Calculated properties

transition-state theory on ωB97M-V//r2SCAN+rVV10 predicts that the reaction N-H* + Hf(NO3)4 → N-Hf(NO3)3* + HNO3 at a full inhibitor layer of acetylacetone (enol) (bound by Hacac + NH2* → C5H7O2* + NH3; 3.4 per nm²), less one molecule per cell, on amorphous Si3N4 with 4.3 NH2 and 4.3 NH per nm² (1.16 nm² cell, gas at 10 Pa) (remark: not checked against measurements; from a constrained structure, not a true saddle; its edge-sharing tetrahedra may be unusually reactive; one patch of a glass that a learned potential made; the slab has a lower form; the true top may be higher; with estimated vibrations) has an Arrhenius activation energy of the surface reaction starting from the adsorbed state at 250 °C of 2.67 eV, a log10 of the first-order rate constant for reaction of the adsorbed species, in s⁻¹, at 250 °C of -12.7 and a log10 of the reactive sticking coefficient at 250 °C of -17.9.